crystal & space group & case & method & remark & result \\
\hline
amorphous phase of In-Ga-Zn-O with 10:1:1 cation stoichiometry & - & In atom (with a share of the trapped electrons; neighbours O at 2.18, 2.19 and 2.29 Å; H at 1.86 Å; nearest metal Ga at 2.76 Å; 1.4 Å from the defect) at an O vacancy with one H 2.5 Å away (charge -1; as H on metal; the missing O was bonded to 2 In and 1 Ga; the metals nearest to the vacant site are In at 1.4 Å, Ga at 1.6 Å, In at 2.2 Å, In at 3.2 Å and In at 3.5 Å) & r²SCAN & not checked against measurements; a learned potential made the glass; metals trap two of the electrons, and in HSE06 such forms are almost never as stable as charge +1; without the cell's charged background, about 0.2 eV higher per unit of positive charge; with the core hole its sign may differ & initial-state In 1s core-level binding energy shift relative to the In average in the defect-free film 0.73 eV; In 1s binding energy shift in the initial-state approximation, relative to the same atom without the defect 0.85 eV \\
Ni$_{2}$Al$_{3}$ & P$\bar{3}$m1 & K replacing Al, most favorable crystallographically distinct site, rich conditions limited only by the pure elements or spontaneous vacancies, no other intermetallics or compounds included & RPBE on r2SCAN geometries & not checked against measurements & solution energy of K under Ni-rich conditions, relative to bulk K 4.19 eV; solution energy of K under Al-rich conditions, relative to bulk K 5.18 eV \\
OH-terminated m-HfO$_{2}$($\bar{1}$11) (terminal OH: 2.3 nm⁻², bridging OH: 2.3 nm⁻²) & - & surface Hf atom (bonded to 6 O, and to Cl of the adsorbate; 1.9 Å below the adsorbate-free surface's top heavy atom; one of 2 alike) beside the adsorbed product of the step O-MoCl4* + H2O → O-MoCl3(OH)* + HCl (earlier: MoCl5 binds at O-H and loses Cl as HCl), adsorbed at an areal density of 0.76/nm² & r2SCAN on r2SCAN+rVV10 geometries & the product may have lower forms & ground-state q$_{Bader}$(Hf) 2.62 e; atoms-in-molecules (AIM) charge on Hf with the core vacancy present and its charge counted 2.75 e; peak-to-peak variation of the initial-state hafnium 4f7/2 shift among like atoms 0.16 eV \\
zinc-blende GaAs & F-43m & Cu on Ga's site, net spin 1 μB at charge -1 and 0 μB at charge -2 & DD-r2SCAN & such values missed their lab check & emission FWHM at 0 K for electron capture in charge state -1 0.10 eV; emission linewidth at 0 K for hole capture by the -2 charge state 0.09 eV \\
aqueous cleavage of the Si-Ge bond of SiH2-Ge on an edge of a ten-atom cage cut from silicon and capped with H, as on a (100) face, with Si elsewhere (a cluster model of SiGe) by water & - & microsolvated by 3 additional waters, in pure water, direct adduct-free channel & ωB97M-V/C-PCM//B3LYP-D4 & this method missed its lab check & free energy of the pre-reaction complex with respect to the isolated reactants at 25 °C 29.6 kJ mol⁻¹; Gibbs energy of the first transition state relative to the separated reactants (Si-O forms, Si-Ge breaks and 2 H transfers, 25 °C) 111.5 kJ/mol; Gibbs free energy of the intermediate (bond cleaved, new group on the central atom) relative to the separated reactants at 25 °C 99.6 kJ mol⁻¹; G(TS2, 2 H transfers) − G(separated reactants) at 25 °C 109.1 kJ mol⁻¹; ΔG of the product complex vs. separated reactants (25 °C) -4.7 kJ mol⁻¹ \\
4H-SiC & - & B replacing C adjacent to Si on the C site, 4H polytype, charge 0, spin 1/2, on the quasi-cubic site of C and the quasi-cubic site of C, about C1 symmetry, nucleus: Si with 3 C at 1.88 to 1.89 Å and 1 B at 1.98 Å, 1.98 Å from the atom with the most spin & PBEsol on HSE06 geometries & the isotropic part lacks core polarization & ²⁹Si isotropic hyperfine coupling constant -69.0 MHz; A$_{dip}$(²⁹Si) (A∥ = A$_{iso}$ + 2A_dip) -13.3 MHz \\
amorphous gallium zinc oxide with an atomic Ga:Zn ratio of 1:1 & - & O atom (bonded to 2 Ga and 1 Zn; 3.72 Å from the defect) at interstitial H (charge +1; as a hydroxyl; nearest metals Ga at 2.4 Å, Zn at 2.6 Å, Ga at 2.7 Å, Zn at 2.9 Å and Ga at 3.1 Å) & LAK on r2SCAN geometries & such values missed their lab check; a learned potential made the glass & ¹⁷O QCC (C_Q) 4.59 MHz \\
MoC & P$\bar{6}$m2 & Y replacing Mo, chemical-potential range limited by precipitation of the pure elements or by vacancies forming spontaneously, without other compounds as competing phases & optB86b-vdW on r2SCAN geometries & not checked against measurements & solution energy of Y under Mo-rich conditions, relative to bulk Y 3.25 eV; solution energy of Y under C-rich conditions, relative to bulk Y 2.80 eV \\